First-principles data

r²SCAN+rVV10, for the best-conducting or the mean polarisation predicts that orthorhombic MgCuAl (Pnma) has an energy of the lowest plasmon for the best-conducting or the mean polarisation of 14.31 eV.